Calculated properties

formula	symmetry	method	off-diagonal fraction κOD/κL at 300 K (BTE, r2SCAN) [%]	ratio of κL in the most conductive direction to that in the least conductive at 300 K (Boltzmann transport, r²SCAN)	minimum over directions of the lattice thermal conductivity κl at 300 K from r2SCAN Boltzmann transport [W/(m K)]	mean relative spectral width of the phonon modes at 300 K from Boltzmann transport theory at the r²SCAN level [%]	lattice thermal conductivity (κxx + κyy + κzz)/3 at 300 K (r2SCAN, BTE) [W/(m K)]
Ag2InGaS4	I-4	Boltzmann equation in r2SCAN+rVV10	16.58	1.20	0.60	3.75	0.68